r²SCAN+rVV10 gives La₅InS₄ (lanthanum indium sulfide) (I4/m) an In-site Vzz of 6.90 ×10²¹ V/m², a η of the EFG at In of 0.00, a size of the In NMR quadrupolar coupling CQ of 129 MHz, a highest NQR transition frequency for In of 21.5 MHz, a S-site Vzz of -0.67 ×10²¹ V/m² and a η of the EFG at S of 0.17. DFT (r2SCAN) gives the 119Sn Mössbauer spectrum of TaPd12Sn3 (P4/mmm) an average isomer shift relative to CaSnO₃ or SnO₂ of 1.67 mm/s. DFT (r2SCAN) gives F₆InLiSi (P312) a volume per atom of 14 Å³/atom. DFT (r2SCAN) gives Ti₅NbC₃ (titanium niobium carbide) (C2/m) a C_abs/V of a small sphere in water (400–700 nm) of 13 μm²/μm³ and a C_abs/V of a small sphere in water (700–1350 nm) of 6.6 μm²/μm³. DFT (r2SCAN) gives SrY₂MnN₄ (strontium yttrium manganese nitride) (Cmcm) an elastic stiffness constant C11 of 256 GPa, an elastic stiffness constant C12 of 64.7 GPa, an elastic stiffness constant C13 of 71.5 GPa, an elastic stiffness constant C22 of 239 GPa, an elastic stiffness constant C23 of 75.5 GPa and an elastic stiffness constant C33 of 268 GPa. DFT (r2SCAN) gives intermetallic Y₂Zn₂Al (Cmmm) a DOS(EF) of 0.73 per eV per atom. DFT (r2SCAN) predicts that ZrNiAs (zirconium nickel arsenide) (P-6m2) has a Zr-site Vzz of 1.12 ×10²¹ V/m², a η of the EFG at Zr of 0.00, a size of the Zr NMR quadrupolar coupling CQ of 4.75 MHz, a highest NQR transition frequency for Zr of 1.42 MHz, a Ni-site Vzz of -1.96 ×10²¹ V/m² and a η of the EFG at Ni of 0.00. DFT (r2SCAN) predicts that YCoIrB₂ (yttrium cobalt iridium boride) (I-4m2) has a maximum ρλ over the transport axes of 17.7 ×10⁻¹⁶ Ω m². DFT (r2SCAN) gives Y₅Sn₃C (yttrium tin carbide) (P6₃/mcm) a density of states at the Fermi level with spin-orbit coupling of 0.66 per eV per atom. r²SCAN+rVV10 gives Na2PbInBr5 (Cmc21) a heat of formation of -1.2 eV atom⁻¹. hybrid DFT (HSE06) gives BaUTaO₆ (barium uranium tantalum oxide) (P-31c) a computed bandgap energy of 3.6 eV. DFT (r2SCAN) predicts that intermetallic LaPt₄Zn (Cmmm) has a maximum ρλ over the transport axes of 16.8 ×10⁻¹⁶ Ω m². hybrid DFT (HSE06) predicts that LiV₅Cl₁₂ (lithium vanadium chloride) (C2/m) has a computed bandgap energy of 0.9 eV. r²SCAN shifted to the HSE06 gap predicts that KO₉P₃Zn (R3) has a n⊥c (λ = 589 nm) of 1.54 and a real part of the refractive index for E ∥ c at 589 nm of 1.52. r²SCAN+rVV10 gives At₅SbSr₄ (C2/m) a 5s-projected electron count per Sb site in the occupied bands of 1.8, a mean energy of the filled antimony 5s states measured from the valence band edge of -7.65 eV, a 5p-projected electron count per Sb site in the occupied bands of 5.0, a mean energy of the filled antimony 5p states measured from the valence band edge of -0.65 eV, a 6p-projected electron count per At site in the occupied bands of 5.7 and a mean energy of the filled astatine 6p states measured from the valence band edge of -2.66 eV. DFT (r2SCAN) predicts that intermetallic Mg₁₅Al (P-6m2) has a CIELAB lightness L* of 96, a CIE a* of 0.00, a CIELAB yellow-blue coordinate b* of 0.00 and a C* (CIELAB color) of 0.00. r²SCAN+rVV10 predicts that Y3Te2S (I4/mmm) has a Drude plasma energy ħΩ_p of 3.90 eV, a √⟨v_F²⟩ of 6.49 ×10⁵ m/s, a bulk resistivity × electron mean free path of 23.5 ×10⁻¹⁶ Ω m², a min. plasma freq. of 1.06 eV, an ωp,max of 4.71 eV and a ρλ product along the best axis of 16.3 ×10⁻¹⁶ Ω m². DFT (r2SCAN) predicts that BaBiO2F (P21/m) has an elastic stiffness constant C44 of 21.0 GPa, an elastic stiffness constant C55 of 10.0 GPa, an elastic stiffness constant C66 of 16.4 GPa, an elastic stiffness constant C15 of -4.9 GPa, an elastic stiffness constant C25 of -4.2 GPa and an elastic stiffness constant C35 of -12.1 GPa. hybrid DFT (HSE06) gives Cr₂N (chromium nitride) (I4₁/amd) a computed bandgap energy of 0.0 eV. Experiment gives Cr2N (P-31m) a band gap of 0 eV (metallic, no gap). DFT (r2SCAN) gives intermetallic GaSn₃ (Cmcm) a DOS(EF) of 0.41 per eV per atom. hybrid DFT (HSE06) predicts that INaNi₂O₆ (R3) has a computed bandgap energy of 3.4 eV. DFT (r2SCAN) predicts that W₃CrP₈ (tungsten chromium phosphide) (Cm) has a shortest P–P bond length of 2.18 Å, a nearest-neighbour Cr–P distance of 2.37 Å and a nearest-neighbour W–P distance of 2.46 Å. r²SCAN+U predicts that double perovskite Bi₂CrFeO₆ has a total magnetic moment per atom of 0.2 μB/atom. DFT (r2SCAN) gives intermetallic Ba₂ZnGa₃Al₄ (P-4m2) an elastic stiffness constant C11 of 95.4 GPa, an elastic stiffness constant C12 of 27.1 GPa, an elastic stiffness constant C13 of 39.8 GPa, an elastic stiffness constant C33 of 94.9 GPa, an elastic stiffness constant C44 of 37.4 GPa and an elastic stiffness constant C66 of 40.1 GPa. DFT (r2SCAN) predicts that intermetallic Sr₂Rh₂Ga (C2/c) has a Sr-site Vzz of 8.16 ×10²¹ V/m², a η of the EFG at Sr of 0.89, a size of the Sr NMR quadrupolar coupling CQ of 60.1 MHz, a highest NQR transition frequency for Sr of 9.34 MHz, a Rh-site Vzz of -9.81 ×10²¹ V/m² and a η of the EFG at Rh of 0.09. DFT (r2SCAN) gives Hf (P6₃/mmc) a heat of formation of 0.1 eV atom⁻¹. r²SCAN+rVV10 predicts that F₂Fr₃I (Immm) has a volume per atom of 39 Å³/atom. r²SCAN+U gives NpSnF₆ (neptunium tin fluoride) (Fm-3m) a volume per atom of 24 Å³/atom. r²SCAN+rVV10 gives C18H20N8O2Pt (P-1) an energy separation between the two highest valence bands of 0.36 eV. DFT (r2SCAN) gives YRuPdGe2 (I-4m2) an average volume of yttrium atoms by Bader partitioning of 15.7 Å³, an average volume of ruthenium atoms by Bader partitioning of 19.1 Å³, an average volume of palladium atoms by Bader partitioning of 18.5 Å³ and an average volume of germanium atoms by Bader partitioning of 17.6 Å³. DFT (r2SCAN) gives NbPtGe (niobium platinum germanide) (Pnma) an average Bader charge of Nb of 1.20 e, an average Bader charge of Pt of -1.10 e and an average Bader charge of Ge of -0.10 e. r²SCAN+U+rVV10 predicts that NaCo2(SO3)2(OH)·H2O (P-1) has an electron density-of-states effective mass of 11 m0, a NC (300 K) of 9.8e+20 per cm³, an energy difference from the first conduction band to the next with the same spin of 0.08 eV, a separation between Ec↑ and Ec↓ of 0.15 eV, an effective mass of holes of 6.2 m0 and an in-plane hole mass of 5.9 m0.